With DFT (PBEsol), we obtain for BiAlIrRu<sub>2</sub>Ti<sub>3</sub>Na (I-4m2, tetragonal) an elastic shear modulus of 46 GPa and an E-modulus of 116 GPa.

Calculations on the yttrium rhodium selenide Y<sub>4</sub>RhSe<sub>3</sub> (I-43m, cubic) with r2SCAN meta-GGA yield an elastic shear modulus of 42 GPa and an E-modulus of 105 GPa.

Calculations on Ti<sub>2</sub>CoPd<sub>5</sub> intermetallic (Pmmm, orthorhombic) with r2SCAN meta-GGA yield an elastic shear modulus of 90 GPa and an E-modulus of 232 GPa.

With r2SCAN meta-GGA, we obtain for ScPtAl intermetallic (P6<sub>3</sub>/mmc, hexagonal) an elastic shear modulus of 57 GPa and an E-modulus of 149 GPa.

Calculations on SnIn<sub>10</sub>CdTe<sub>12</sub>Se<sub>6</sub> (P1, triclinic) with r²SCAN+rVV10 yield an elastic shear modulus of 12 GPa and an E-modulus of 31 GPa.

Calculations on NbCoCuIn intermetallic (F-43m, cubic) with r2SCAN meta-GGA yield an elastic shear modulus of 55 GPa and an E-modulus of 146 GPa.

With r²SCAN+rVV10, we obtain for Mg8TcCd8Sn15As32 (P-4) an elastic shear modulus of 24 GPa and an E-modulus of 64 GPa.

Calculations on the barium tantalum oxide BaTaO<sub>3</sub> (Pm-3m, cubic) with r²SCAN+rVV10 yield an elastic shear modulus of 103 GPa and an E-modulus of 264 GPa.

With r²SCAN+rVV10, we obtain for strontium orthostannate (Sr<sub>2</sub>SnO<sub>4</sub>) (Pbam, orthorhombic) an elastic shear modulus of 59 GPa and an E-modulus of 151 GPa.

Calculations on BaMg2Pd (Cmcm) with r2SCAN meta-GGA yield an elastic shear modulus of 18 GPa and an E-modulus of 45 GPa.

With DFT (PBEsol), we obtain for Bi2Se (P-3m1) an elastic shear modulus of 20 GPa and an E-modulus of 50 GPa.

With r²SCAN+U, we obtain for copper metavanadate (CuV<sub>2</sub>O<sub>6</sub>) (C2/c, monoclinic) an elastic shear modulus of 31 GPa and an E-modulus of 76 GPa.

With r2SCAN meta-GGA, we obtain for NbVO5 (Pnma) an elastic shear modulus of 43 GPa and an E-modulus of 115 GPa.

Calculations on the cesium sodium indium fluoride CsNaIn<sub>2</sub>F<sub>6</sub> (Pc, monoclinic) with r2SCAN meta-GGA yield an elastic shear modulus of 16 GPa and an E-modulus of 43 GPa.

When Dy2O3 (Ia-3) is measured, the shear modulus is 65 GPa (ceramic, 298 K, extrapolated to zero porosity) and the Young's modulus is 170 GPa (nonporous). Calculations on dysprosium(III) oxide (Dy<sub>2</sub>O<sub>3</sub>) (Pnma, orthorhombic) with r2SCAN meta-GGA yield an elastic shear modulus of 78 GPa and an E-modulus of 202 GPa.

With DFT (PBEsol), we obtain for the nickel aluminum germanide NiAlGe (F-43m, cubic) an elastic shear modulus of 57 GPa and an E-modulus of 150 GPa.